Fe4PtPd in F-43m | DFT (PBEsol) | c44 115.8 GPa | largest on-site spin moment 2.296 μ_B | VRH Poisson's ratio 0.296
Ga2Al3SbP4 in Cm | HSE06 hybrid DFT | formation energy per atom -0.54 eV atom⁻¹
Ca4Pb6As6O24BrCl in P-3 | DFT-LDA | calculated electronic band gap 3.20 eV
ScMnNi4 in F-43m, Li substituting for Ni, 1 in 16 | PBEsol+DMFT | largest persistent d-electron local moment in the paramagnet 3.776 μ_B | highest instantaneous on-site magnetic moment of the d electrons 3.882 μ_B
(100) In2AlSb3 surface in Pmmn, 10.0 Å thick | HSE06 hybrid DFT | calculated electronic band gap 0.00 eV
ZrSn4S6Se4 in P3m1, P substituting for S (site 4 of 6), 1 in 18 | r2SCAN+rVV10 (remark: doubtful: it includes the strain energy of another functional's geometry) | substitutional energy 2.24 eV
(110) fluorite-type PtSn2 surface, 11.4 Å thick | r2SCAN meta-GGA | work function 4.57 eV
Co3Pd in I4/mmm, (100) surface, 5.4 Å film | HSE06 hybrid DFT (remark: doubtful: the run may have ended in a false, metastable or unconverged electronic or spin state) | average DOS within approximately ±0.2 eV of the Fermi level 0.298 states/eV per atom | spin polarization near the Fermi level -26.20 % | largest on-site spin moment 2.268 μ_B